DFT-LDA predicts that O3-NaCoO2 has an average electron effective mass of 1.04 mₑ. DFT-LDA gives CaMg2Bi2 (P-3m1) (at 4 GPa) an average electron effective mass of 0.29 mₑ. r2SCAN meta-GGA gives BeZnS2 (P3m1) (+3% uniaxial strain along [0001]) an average electron effective mass of 0.50 mₑ. GFN1-xTB (tight binding) gives cubic BN (under 2 GPa pressure) an average electron effective mass of 0.92 mₑ. r2SCAN meta-GGA predicts that MgZnO2 (No. 156) (uniaxial strain ε = +3% along [0001]) has an average electron effective mass of 0.28 mₑ. DFT (PBEsol) predicts that CsAu (No. 221) (ε_biax = +2.4% in the (110) plane) (remark: doubtful) has an average electron effective mass of 0.23 mₑ. SCAN predicts that ScInN2 (No. 123) (under 6 GPa pressure) (remark: doubtful) has an average electron effective mass of 0.38 mₑ. RPBE predicts that AlBAs2 (No. 156) (remark: doubtful: the gap is so narrow that the bands may be inverted) has an average electron effective mass of 0.09 mₑ. PBE+D4 predicts that ZnTe (F-43m) has an average electron effective mass of 0.09 mₑ. In experiments on it, the electron mass is 0.124 m_e. GLLB-SC gives Mg4Te3Se (No. 8) an average electron effective mass of 0.27 mₑ. AM05 predicts that KZnSb (No. 187) has an average electron effective mass of 0.05 mₑ. DFT-LDA predicts that 2H-SnS2 (No. 164) ((0001)-plane biaxial strain: +2%, cell clamped out of plane) has an average electron effective mass of 0.38 mₑ. GLLB-SC predicts that HgMgS2 (No. 156) has an average electron effective mass of 0.17 mₑ. GLLB-SC gives InAl2N3 (No. 119) (ε_biax = -4.5% in the (001) plane) an average electron effective mass of 0.26 mₑ. GLLB-SC predicts that smithsonite (ZnCO3) (No. 167) has an average electron effective mass of 0.71 mₑ. DFT (PBE) gives zincblende BeSe (No. 216) an average electron effective mass of 0.35 mₑ. DFT (PBEsol) predicts that C (Fd-3m) has an average electron effective mass of 0.40 mₑ. As measured, C (Fd-3m) has an electron mass of 0.386 m_e (diamond, single crystal, conductivity, time-resolved cyclotron resonance). PW91 gives Na3LiBr4 (No. 221) an average electron effective mass of 0.33 mₑ. DFT (PBE) predicts that KYS2 (No. 166) has an average electron effective mass of 0.56 mₑ. rev-vdW-DF2 gives Ge2STe (No. 160) (ε_biax = -0.75% in the (0001) plane) an average electron effective mass of 0.35 mₑ. DFT (PBE) gives CaMoO4 (No. 141) an average electron effective mass of 1.23 mₑ. DFT (PBEsol) gives GaBP2 (No. 115) (remark: doubtful: the gap is so narrow that the bands may be inverted) an average electron effective mass of 0.25 mₑ. r2SCAN meta-GGA predicts that MgCN2 (R-3m) has an average electron effective mass of 0.94 mₑ. r2SCAN+rVV10 gives Mg2STe (P-4m2) an average electron effective mass of 0.29 mₑ. DFT-LDA gives niningerite (MgS) an average electron effective mass of 0.34 mₑ. DFT-LDA predicts that B2AsSb (R3m) (+3% uniaxial strain along [0001]) has an average electron effective mass of 0.30 mₑ. r2SCAN+rVV10 gives zinc-blende GaAs (F-43m) (-1.5% biaxial strain in the (111) plane) an average electron effective mass of 0.06 mₑ. In experiments on unstrained GaAs (zincblende, F-43m), the electron mass is 0.07 m_e. revPBE+D3(BJ) gives InAlN2 (No. 160) (ε_biax = +3% in the (0001) plane) an average electron effective mass of 0.13 mₑ. DFT (PBE) gives ScBO3 (No. 167) (keeping the LuBO3 lattice) an average electron effective mass of 1.92 mₑ. WC predicts that LiInO2 (I41/amd) (+2% biaxial strain in the (001) plane, other dimensions held) has an average electron effective mass of 0.28 mₑ. r2SCAN meta-GGA predicts that B1 NaBr has an average electron effective mass of 0.33 mₑ. DFT (PBEsol) gives CdTe ((001)-plane biaxial strain: +1%, cell clamped out of plane) an average electron effective mass of 0.05 mₑ. Measurements on unstrained CdTe (zincblende, F-43m) find an electron mass of 0.1 m_e (300 K).